Computed values

compound & space group & case & method & remark & result & experiment \\
\hline
La2ZnPtO6 & C2/m & Al(Zn) defect, site fraction 1/4 & WC & doubtful: it includes the strain energy of another functional's geometry & substitution energy -2.66 eV & - \\
A15 Mo3Ge & Pm-3n & W substituting for Mo, 1 in 24 & r2SCAN meta-GGA & - & substitution energy 0.43 eV & - \\
Y4Ru2Ag & - & (0001) film, about 8 Å thick (on the ordered crystal's own axes) & DFT (PBEsol) & - & density of states within about 0.2 eV of the Fermi level 0.567 states/eV per atom & - \\
NiCu4 & - & (110) slab, thickness ≈ 8 Å, indexed as {210} in the underlying cubic cell, Ru substituted for the outermost Cu & DFT (PBEsol) & - & magnetic moment 0.54 μB per atom & - \\
Ag4Al5 & P-1 & Pd(Ag) defect (site 1 of 2), site fraction 1/16 & r2SCAN meta-GGA & - & density of states within about 0.4 eV of the Fermi level 0.307 states/eV per atom & - \\
V2MoRu3 & P4/mmm & (1 0 1) facet, t_film = 11.1 Å & MACE-MPA-0 (machine-learned potential) & - & surface energy 2.52 J/m² & - \\
CeS2 (cerium disulfide) & Fm-3m & - & DFT (PBEsol) & - & bulk modulus 85 GPa & - \\
Nb6Mo5Al & Immm & - & r2SCAN+SOC & doubtful: it includes the strain energy of another functional's geometry & formation energy -0.17 eV per atom & - \\
Pd5Bi2 & P-1 & neutral Pd(i) defect, Bi-rich environment, 28 atoms per supercell & DFT (PBEsol) & - & formation energy 1.33 eV & - \\
Mn5Si3-type Y5Si3 & - & As(Si) defect, site fraction 1/12 & HSE06 hybrid DFT & - & substitution energy -1.34 eV & - \\
In2Al2P3As & Fmm2 & Te(As) defect, site fraction 1/4 & r2SCAN meta-GGA & - & lattice constant a 8.093 Å; lattice constant b 8.156 Å; lattice constant c 11.61 Å; mean distance from the doped site to its 4 nearest neighbours 2.785 Å; change in volume per atom 1.658 % & - \\
MoVTe4 & Cm & 2D sheet, 1L nanosheet & DFT-LDA & doubtful: it includes the strain energy of another functional's geometry & formation energy -0.23 eV per atom & - \\
Co2Cu5 & R-3m & (11-20) facet, t_film = 5.0 Å & DFT (PBEsol) & - & surface energy 2.21 J/m² & - \\
CrPt5 & - & (010) slab, roughly 12 Å in thickness, outermost Pt sites occupied by Ni & DFT-LDA & - & magnetic moment 0.26 μB per atom & - \\
VPd11 & Cmmm & (0 1 0) facet, t_film = 11.6 Å & r2SCAN+SOC & doubtful: it includes the strain energy of another functional's geometry & surface energy 1.69 J/m² & - \\
Li2YLuS4 & I-4m2 & - & optB88-vdW & - & elastic Debye temperature 381.4 K & - \\
Pd3AuIn & Cmcm & - & DFT-LDA & doubtful: it includes the strain energy of another functional's geometry & formation energy -0.26 eV per atom & - \\
La6Rh2CoAu & R3 & Pt(Rh) defect (next to 1 Au and 6 La), site fraction 1/8 & r2SCAN+SOC & - & density of states within about 0.4 eV of the Fermi level 0.829 states/eV per atom & - \\
Ga4Al2N3AsP2 & R3 & - & DFT (PBEsol) & - & density of states within about 0.4 eV of the Fermi level 0.091 states/eV per atom & - \\
Zn8S6TeSe & Pm & - & N12 & - & calculated band gap 0.98 eV & - \\
CaScPt2Ga2 & P-3m1 & Hf(Sc) defect, site fraction 1/6 & HSE06 hybrid DFT & - & substitution energy 0.33 eV & - \\
Pd6Cu2Ge & C2/m & (1 0 0) facet, t_film = 8.0 Å & HISS & doubtful: it includes the strain energy of another functional's geometry & surface energy 1.42 J/m² & - \\
kaolinite H4Al2Si2O9 & - & 2D sheet, 1L nanosheet & rev-vdW-DF2 & - & cleavage energy 0.51 J/m² & - \\
MgMnAu2 & P4/mmm & (1 1 0) facet, t_film = 9.1 Å & mBEEF & - & density of states within about 0.2 eV of the Fermi level 0.413 states/eV per atom; spin polarisation near the Fermi level -11.56 %; largest spin moment on one atom 4.328 μB & - \\
AcTlSe2 & R-3m & (11-20) surface, 13.5 Å film & MACE-MPA-0 (machine-learned potential) & - & surface energy 0.56 J/m² & - \\
Mg3Y3Zn2Al & - & (10-10) slab, about 13 Å thick, orientation given in the ordered crystal's axes, with dysprosium in place of the outermost yttrium & DFT (PBEsol) & - & density of states within about 0.2 eV of the Fermi level 1.452 states/eV per atom; spin polarisation near the Fermi level -47.71 %; largest spin moment on one atom 4.537 μB & - \\
TaNb2VN4 & Pmm2 & Ti(Ta) defect, site fraction 1/4 & r2SCAN meta-GGA & - & calculated gap between filled and empty levels 0.000 eV & - \\
Ni2Pd2Au3In2 & Cm & - & AM05 & doubtful: it includes the strain energy of another functional's geometry & formation energy -0.20 eV per atom & - \\
InAlTe3 & Cc & Cd(Al) defect, site fraction 1/6 & TASK & - & calculated widest gap near the Fermi level 1.370 eV; calculated gap between filled and empty levels 0.091 eV & - \\
α-gallium(III) fluoride & - & (10-10) facet, t_film = 7.2 Å & HISS & - & calculated smallest direct gap 7.819 eV & bulk GaF3 (rhombohedral, R-3c): band gap 9.6 eV \\
Sr3TaNbO8 & R3m & - & MS2 & doubtful: the cell and its end members may not have kept one structure & energy of mixing from Sr3Ta2O8 and Sr3Nb2O8 in the R-3m structure 0.089 meV/atom & - \\
MoFeCo3 & P1 & - & DFT (PBEsol) & doubtful: it relaxed to a cell whose proportions differ from the given one's by over 8% & volume 11.3 Å³ per atom & - \\